Calculated properties

When orthorhombic Ti4PdPt3Sn2Si2 (space group Cmm2) is calculated with PET-OMAD-S (machine-learned potential), the polycrystalline transverse sound velocity is 2.611 km s⁻¹ and the Θ_D (elastic) is 332.5 K.
When monoclinic Sc3Al2InN6 (space group Cm) is calculated with PET-MAD-S 1.6+D3(BJ) (machine-learned potential), the polycrystalline transverse sound velocity is 4.918 km s⁻¹ and the Θ_D (elastic) is 740.9 K.
When monoclinic MgCd2ZnHg2O6 (space group Cm) is calculated with SevenNet-l3i5 (machine-learned potential), the polycrystalline transverse sound velocity is 1.723 km s⁻¹ and the Θ_D (elastic) is 231.0 K.
When cubic MgZnGa4O8 (space group F-43m) is calculated with MACE-MPA-0 (machine-learned potential), the polycrystalline transverse sound velocity is 3.637 km s⁻¹ and the Θ_D (elastic) is 548.1 K.
When L12 Cu3Ag is calculated with r2SCAN meta-GGA, the polycrystalline transverse sound velocity is 2.257 km s⁻¹ and the Θ_D (elastic) is 321.7 K.
We ran GFN1-xTB (tight binding) on cubic Si4SnGe3 (space group P-43m) and found that its polycrystalline transverse sound velocity is 2.961 km s⁻¹ and its Θ_D (elastic) is 341.7 K.
We ran DFT (PBEsol) on tetragonal Hf2Nb2C2PN (space group I4/mmm) and found that its polycrystalline transverse sound velocity is 3.853 km s⁻¹ and its Θ_D (elastic) is 545.6 K.
We ran PET-OMat-S (machine-learned potential) on tetragonal Pt2Co2Cu11Ni (space group I4/mmm) and found that its polycrystalline transverse sound velocity is 2.299 km s⁻¹ and its Θ_D (elastic) is 334.2 K.
We ran DFT (PBE) on cubic SnGe (space group F-43m) and found that its polycrystalline transverse sound velocity is 2.343 km s⁻¹ and its Θ_D (elastic) is 248.8 K.
We ran PET-OMat-S+D3(BJ) (machine-learned potential) on monoclinic ScIn4AlN6 (space group Pm) and found that its polycrystalline transverse sound velocity is 3.742 km s⁻¹ and its Θ_D (elastic) is 544.2 K.
When cubic MgCdGa4O8 (space group F-43m) is calculated with SevenNet-l3i5 (machine-learned potential), the polycrystalline transverse sound velocity is 3.205 km s⁻¹ and the Θ_D (elastic) is 475.7 K.
We ran DFT (PBE) on Al5PAs3Sb (space group Imm2) and found that its polycrystalline transverse sound velocity is 3.295 km s⁻¹ and its Θ_D (elastic) is 376.8 K.
When tetragonal Re2CrMoO12 (space group I4/mmm) is calculated with DFT (PBEsol), the polycrystalline transverse sound velocity is 4.498 km s⁻¹ and the Θ_D (elastic) is 637.5 K.
When triclinic YScTa2O8 (space group P1) is calculated with DFT (PBEsol), the polycrystalline transverse sound velocity is 3.044 km s⁻¹ and the Θ_D (elastic) is 446.2 K.
When trigonal AlIn5N6 (space group P31m) is calculated with MACE-MPA-0 (machine-learned potential), the polycrystalline transverse sound velocity is 3.052 km s⁻¹ and the Θ_D (elastic) is 410.8 K.
We ran DFT (PBE) on luzonite-type InGa3P4 and found that its polycrystalline transverse sound velocity is 3.252 km s⁻¹ and its Θ_D (elastic) is 382.2 K.